Simulation summary

Calculations on As(S) (3-fold site) in monoclinic Sb₂S₂Se (space group C2/m, monoclinic) (1 of 12 replaced) with r2SCAN+D3(BJ) yield a cell parameter a of 14.61 Å, a cell parameter along the b axis of 3.825 Å, a c-axis length of 9.321 Å, a ⟨dNN⟩ (dopant site, 3-fold coordination) of 2.686 Å and a relative change in volume per atom of -2.192 %. Calculations on C substituting for S (3-fold site) in Al5S8 (space group F-43m) (1 in 32) with HSE06 yield a substitution energy E_sub of -0.79 eV. Calculations on orthorhombic ordered Ta₂.₅Nb₁.₅Si₃ (space group Amm2, orthorhombic) with r2SCAN yield a mean separation ⟨d⟩ between tantalum and its 10 closest neighbors of 2.782 Å. Calculations on a (001)-cut slab of ZrIn₂ (thickness ~14 Å, Al replacing the outermost In atoms) with PBEsol yield a work function φ of 3.97 eV. With PBE0, we obtain for Mn(Zn) (site 1 of 2) in monoclinic ordered Mg₀.₄Zn₀.₆O (space group Cm, monoclinic) (1 of 9 replaced) a computed maximum gap around the Fermi energy of 3.168 eV, a computed ε(lowest unoccupied) − ε(highest occupied) of 3.168 eV, a net spin magnetic moment per cell of 5 Bohr magnetons and a largest local spin magnetic moment μ_spin of 4.479 Bohr magnetons. Measurements on Mg0.4Zn0.6O (alloy, wurtzite, P63mc) find an optical gap of 4.35 eV (film, 298 K, approximate, excitonic absorption edge, barrier layers, optical transmittance). With PBEsol, we obtain for monoclinic Ba₂Pd₆BAs (space group C2/m, monoclinic) a mean density of states in a window of roughly ±0.4 eV centred on EF of 0.508 states/eV per atom. Calculations on the (010) facet of orthorhombic TiCo₃Al₂ (space group Cmmm, orthorhombic) (6.1 Å thin film) with r2SCAN yield a work function φ of 4.59 eV. With LDA, we obtain for the (001) facet of cubic SrReF₆ (space group Fm3̄m, cubic) (13.0 Å thin film) a net magnetic moment μ of 0.38 μB per atom.